Simulation summary

beta-Si3N4 (0001) surface, 6.0 NH2/nm² + 6.0 NH/nm², reaction N-H* + ZnEt2 → N-ZnEt* + C2H6 (first ligand exchange), slab model with a 1.50 nm² lateral cell; ωB97M-V//r²SCAN+rVV10 (remark: r2SCAN+rVV10 missed its lab check on barriers); activation barrier from the adsorbed state: 1.46 eV; E_TS relative to separated reactants: 0.70 eV; reverse activation energy from the adsorbed products: 1.93 eV; overall barrier height, largest energy difference between any state and a later, higher one, counting desorption: 1.46 eV
gaseous Os(OH)3, name: trihydroxoosmium; ωB97M-V//ωB97X-D3(BJ); energy change of the cation on relaxation from the neutral geometry: -0.33 eV
the 180° domain wall on (10-10) in wurtzite AlN, the zigzag inversion boundary IDB*, at -4% biaxial strain across the polar axis; r²SCAN+rVV10 (remark: not checked against measurements; small changes of the gap are unreliable); calculated E_g (of a single domain, on the supercell's k-mesh): 5.34 eV; calculated E_g (with the walls, on the supercell's k-mesh): 5.33 eV; valence-band offset relative to a single domain: -0.02 eV; ΔE_c relative to a single domain: -0.03 eV
adsorbed HCHO on the Mo–Si-terminated t-MoSi2(110) surface (t = tetragonal); rev-vdW-DF2; d_min(C–Si), adsorbate C to surface Si: 1.94 angstrom; d_min(C–Mo), adsorbate C to surface Mo: 2.61 angstrom; d_min(H–Mo), adsorbate H to surface Mo: 2.14 angstrom; d_min(O–Si), adsorbate O to surface Si: 1.78 angstrom; d_min(O–Mo), adsorbate O to surface Mo: 2.38 angstrom; longest C-H bond length in the adsorbate: 1.15 angstrom
amorphous 3:1:2 indium-gallium-zinc oxide, In atom (bonded to 5 O; 3.54 Å from the defect) at interstitial H (charge -1; as a hydroxyl; nearest metals Zn at 2.4 Å, Zn at 2.4 Å, Zn at 2.5 Å, In at 2.8 Å and In at 2.9 Å); r2SCAN (remark: such values missed their lab check, which had only other elements; a learned potential made the glass; metals trap two of the electrons, and in HSE06 such forms are almost never as stable as charge +1); QCC C_Q for In-115: 401 MHz; asymmetry parameter η of the electric field gradient tensor: 0.89
hexagonal ZnO (P63mc) with Sc substituting for 6.25% of the Zn atoms (2.6×10²¹ cm⁻³), neutral dopants on a regular lattice, r2SCAN cell of the dopant-free crystal, SOC off; LAK on r²SCAN geometries (remark: the same calculation in HSE06 missed its lab check); calculated change in E_g on adding as many electrons to the undoped host in jellium: -0.026 eV; absorption-edge blueshift for the pristine host with as many added electrons and a uniform compensating background: 1.948 eV; electron effective mass from the plasma frequency (undoped host in jellium, same n): 0.579 mₑ; intraband plasma frequency of the pure host at equal electron doping with a homogeneous neutralizing background: 2.51 eV
F⁻-assisted hydrolysis of the Si–O bond in Si(OH)3-OSi(OH)3 (SiO2 cluster model) in aqueous solution, microsolvated by 3 extra waters, 1 mol/L etchant, associative route; r²SCAN-D4/SMD//B3LYP-D4 (remark: this method missed its lab check); complexation free energy at 25 °C (reactant complex minus separated reactants): -20.5 kJ/mol; Gibbs free energy of the intermediate (adduct) relative to the separated reactants at 25 °C: 43.0 kJ/mol; free energy of the second transition state (Si–O bond breaking and hydrogen transfer) with respect to the isolated reactants at 25 °C: 45.9 kJ/mol; relative free energy of the product complex (PC) at 25 °C, with the sum of the isolated reactants set to zero: -16.4 kJ/mol
wurtzite-type Al0.67Sc0.33N(0001) capacitor with Al-terminated RuAl(001) electrodes at zero bias, 8 cation planes thick, ordered alloy with zigzag chains of the rarer cation, CsCl-type RuAl strained to fit the film, abrupt single-domain model, at the interface that the polarization points toward; r²SCAN+rVV10 (remark: not checked against measurements; the electrode is strained by up to 5.5%); contact density N/A for Al(film)–Al(electrode) pairs: 4.8 per nm²; shortest Al(film)–Al(electrode) distance: 2.75 angstrom; mean contact length d_mean between the film's aluminum and the electrode's aluminum: 2.82 angstrom; areal density of Sc(film)–Al(electrode) contacts: 12.1 per nm²; min. contact length (film Sc to electrode Al): 2.96 angstrom; average contact length d_avg from scandium in the film to aluminum in the electrode: 3.18 angstrom
Co(CH2CHCH2)(CO)2* → Co(CO)2* + CH2CHCH2* on Al/Co-terminated CoAl(110); RPBE//rev-vdW-DF2 (remark: this method puts whole depositions too far uphill); ΔE of reaction with adsorbates at infinite separation: -0.17 eV
the reaction CHCCHCHCC* → CHCCH* + CHCC* on Si-terminated IrSi(011) (axes b < a < c); harmonic transition-state theory on optB88-vdW//rev-vdW-DF2 (remark: the same calculation in rev-vdW-DF2 missed its lab check on barriers); 200 °C forward rate constant, log10(k/s⁻¹): -5.7; 300 °C forward rate constant, log10(k/s⁻¹): -2.3; 400 °C forward rate constant, log10(k/s⁻¹): 0.1; log10 of the site-normalized backward rate constant in s⁻¹ at unit coverages, 300 °C: 4.6
hexagonal wurtzite AlN having Mg on 6.25% of its cation sites and compensating vacancies on 2.08% of its N sites, zero pressure, one Al45Mg3N47 SQS, single-domain state; r²SCAN+rVV10 (remark: not checked against measurements); piezoelectric coefficient e33: 1.63 C m⁻²; piezoelectric coefficient e31: -0.57 C m⁻²; piezoelectric coefficient e15: -0.33 C m⁻²; effective e31 of a clamped film: -1.08 C m⁻²
methylated amorphous SiO2 with 2.8 Si-CH3/nm² and 1.4 OH/nm² (model of SiOCH), reaction O-H* + benzaldehyde → O-(benzaldehyde·H)*, 1.45 nm² of surface per supercell; ωB97M-V//r²SCAN+rVV10 (remark: r2SCAN+rVV10 missed its lab check on barriers; one patch of a glass that a learned potential made; the slab may have a lower form); E_TS relative to the separated reactants: 0.85 eV
clean tungsten (110) surface, tetrakis(ethylmethylamido)hafnium adsorbed on a full inhibitor layer of butanal (bound by butanal → C4H7O* + ½ H2; 4.0 per nm²), less one molecule per cell,, 1.48 nm² of surface per supercell; optB88-vdW//r²SCAN+rVV10 (remark: not checked against measurements); ΔE_ads for the molecularly adsorbed state (negative = stable): -1.35 eV
reaction iPr-dad* → CH3CH(CH2)NCHCHNCH(CH3)CH3* + H* on Ni-terminated δ-Ni2Si(100) (axes b < a < c), iPr-dad: 1,4-diisopropyl-1,4-diazabutadiene; RPBE//rev-vdW-DF2 (remark: not checked against measurements); ΔE of reaction with adsorbates at infinite separation: 0.62 eV
amorphous 1:2:1 indium-gallium-zinc oxide, Zn atom (bonded to 4 O; 3.25 Å from the defect) at interstitial H (charge -1; as a hydroxyl; nearest metals Ga at 2.5 Å, Ga at 2.6 Å, Zn at 2.6 Å, In at 2.8 Å and Ga at 2.8 Å); LAK on r²SCAN geometries (remark: such values missed their lab check; a learned potential made the glass; it may ionize in a larger cell; metals trap two of the electrons, and in HSE06 such forms are almost never as stable as charge +1); zinc-67 quadrupolar coupling C_Q: 26.2 MHz
a-InGaZnO4, Ga atom (bonded to 4 O; 2.58 Å from the defect) at interstitial H (charge +1; as a hydroxyl; nearest metals In at 2.3 Å, Ga at 2.4 Å, In at 2.5 Å, Ga at 2.6 Å and Ga at 2.9 Å); LAK on r²SCAN geometries (remark: such values missed their lab check; a learned potential made the glass); ⁷¹Ga QCC (C_Q): -22.0 MHz